First-principles data

Formula, Space group, System, Method, Remark, Result
CdHgZn2Te4, Cm, -, PBEsol, -, formation energy per atom -0.30 eV atom⁻¹
monoclinic ordered SnS0.625Se0.125Te0.25, P2/m, -, MACE-MPA-0 (machine-learned potential), -, cell volume per atom 27.4 Å³ per atom
tetragonal NiCoFe2Cu, P4mm, -, HISS, -, theoretical band-gap energy 0.00 eV
rhombohedral InSbS2, R3m, -, rVV10, -, cell volume per atom 26.6 Å³ per atom
orthorhombic MoSi3C4, Pmm2, Pmm2 atomic arrangement, vdW-DF2, -, N(E) within ~0.4 eV of E_F 0.300 states/eV per atom
rhombohedral Pb4N2HBr, R-3m, -, SevenNet-l3i5 (machine-learned potential), without LO-TO splitting, highest phonon wavenumber at q = 0 (without LO–TO splitting) 438 cm^-1
trigonal In2CuAg2Co, P3m1, -, SevenNet-0 (machine-learned potential), -, formation energy per atom 0.15 eV atom⁻¹
tetragonal NiZnN, P4/mmm, -, MACE-MPA-0 (machine-learned potential), -, cell volume per atom 11.4 Å³ per atom